First-principles data

We ran HSE on Hf2AlC MAX phase in P63/mmc and found that its calculated E_g is 0.00 eV. When tetragonal Ta2Ni2Al in P4/mbm, No. 127 is calculated with TASK, the calculated E_g is 0.00 eV.